DFT results

Ca2Mn3As2O2 [I-4m2]; PBEsol; frequency of the lowest Γ-point optical mode (negative values denote imaginary frequencies) 98.81 1/cm
Pt₄AgTiCu₄ [Pmmm], at 5 GPa; r²SCAN; density of electronic states g(E) within roughly 0.2 eV on either side of the Fermi level 0.472 states/eV per atom